- a-In–Ga–Zn–O with cation ratio In:Ga:Zn = 10:1:1, O atom (bonded to 4 In; 2.78 Å from the defect) at an O vacancy holding one H (charge +1; as H on metal; the missing O was bonded to 4 In; nearest metals In at 2.1 Å, In at 2.2 Å, In at 2.3 Å, In at 2.6 Å and In at 3.5 Å): DFT (r2SCAN) (remark: such values missed their lab check; a learned potential made the glass) electric quadrupole coupling constant C_Q of the O-17 nucleus 1.87 MHz, asymmetry parameter η of the electric field gradient tensor 0.80
- iridium thermal ALD on the Ir(111) surface by alternating IrH(CO)4 and (CH3)2NNH2 pulses, doses: 10 Pa for 2 s then 100 Pa for 10 s, with 5 s purges: a mean-field microkinetic model on rev-vdW-DF2 (worse than guessing on published processes) (remark: this model missed its lab check; the model has no sink for the precursor's carbon, so any that stays limits growth; unlimited, CVD-like growth from an endless supply of gas) net growth per cycle (GPC) of Ir at 400 °C 120000 atoms/nm²
- zinc-blende gallium(III) arsenide (space group #216), W interstitial defect: DD-RSH-CAM d<sub>min</sub>(W–Ga), q = +3 2.68 Å, d<sub>min</sub>(W–Ga), q = +2 2.56 Å, d<sub>min</sub>(W–Ga), q = +1 2.53 Å, d<sub>min</sub>(W–Ga), q = 0 2.54 Å
- bixbyite indium sesquioxide (space group #206), N at the O position: DD-RSH-CAM (remark: this charge state isn't settled) d<sub>min</sub>(N–In), q = -1 2.10 Å, distance of the N atom from the lattice site, charge -1 0.03 Å
- the reaction SiHF2* → SiHF* + F* on Mo(321): RPBE//rev-vdW-DF2 (remark: not checked against measurements) reaction energy E<sub>rxn</sub>, non-interacting separate adsorbates -0.74 eV
- gaseous n-C3F7OCH3, name: heptafluoropropyl methyl ether: ωB97M-V//ωB97X-D3(BJ) (remark: not checked against measurements) first adiabatic ionization energy (cation fragmented but still loosely held together) 10.97 eV, adiabatic electron affinity (AEA) with the anion as a loose complex of fragments 0.73 eV
- amorphous In-Zn oxide (In:Zn = 5:1), In atom (bonded to 6 O; 3.00 Å from the defect) at interstitial H (charge +1; as a hydroxyl; nearest metals In at 2.5 Å, In at 2.6 Å, In at 2.7 Å, In at 2.9 Å and In at 3.0 Å): DFT (r2SCAN) (remark: not checked against measurements; a learned potential made the glass; without the cell's charged background, about 0.2 eV higher per unit of positive charge; with the core hole its sign may differ) In 1s XPS binding energy shift (initial-state approximation) referenced to the mean of all In sites in the defect-free film -0.20 eV, initial-state ΔBE(In 1s) vs. the same atom without the defect -0.12 eV
- diamond-cubic germanium, F–O complex (F<sub>i</sub>–O<sub>i</sub>), most favourable atomic arrangement for each defect charge: hybrid DFT (HSE06) minimum eigenvalue of the elastic dipole tensor P(q = +1), electron chemical potential at the VBM (positive for a defect that expands the host) 7.5 eV, intermediate principal double-force moment of the defect (elastic dipole, positive = expansive), charge +1, Fermi level at the top of the valence band 12.2 eV, largest principal value of the elastic dipole tensor in charge state +1 with the Fermi level at the VBM (positive for lattice expansion) 15.3 eV